First-principles data

| Crystal | Case | Method | Mean distance from C to 3 C neighbours (for the defect's C) [Å] | Mean distance from O to 3 Si neighbours (for the defect's O) [Å] |
|---|---|---|---|---|
| β-SiC | C_Si-O_C associate, 3C polytype, charge +2, C3v symmetry | HSE06 at r²SCAN's lattice | 1.520 | 1.842 |